Crystal  Case  Method  Remark  Result
O vacancy with added 2 H near the interface of SiO2 on the polar faces of 4H-SiC  5.0 Å into the amorphous SiO2 from interface 1, the Si face, (0001), of 4H-SiC against SiO2  HSE06  one site in one model; one charge is only metastable; the passivant doesn't stay bonded at the defect; this method missed its lab check  E(+4/+3) − E_V in terms of the 4H-SiC valence band edge -0.15 eV; E(+4/+2) − E_V in terms of the 4H-SiC valence band edge -1.42 eV; E(+3/+2) − E_V in terms of the 4H-SiC valence band edge -2.69 eV; E(+2/0) − E_V in terms of the 4H-SiC valence band edge -0.05 eV; E(+1/0) − E_V in terms of the 4H-SiC valence band edge -2.02 eV
interstitial carbon close to the interface of Al2O3 with the (0001) face of 4H-SiC  4.4 Å into the amorphous Al2O3 from interface 2, the C face, (000-1), of 4H-SiC against Al2O3, bonded to 1 Al + 2 O at charge +2, bonded to 3 Al + 1 O at charge -2  r2SCAN  one site in one model; the glass itself may hold the carrier; includes a wider rearrangement of the stack; the defect moves or rebonds away from this site; the same calculation in HSE06 missed its lab check  E(-1/-2) − E_V in terms of the 4H-SiC valence band edge 1.95 eV